Compound & System & Functional & Remark & Minimum segregation energy over all sites, relative to the most stable bulk Cu site (negative if bound) [eV] \\
\hline
Ag at the Σ9 (111)/(-1-15)[1-10] asymmetric tilt grain boundary in fcc Cu & segregant areal density 1.0 nm^-2 & RPBE & the same calculation in r2SCAN missed its lab check; a lower structure may exist & -0.37 \\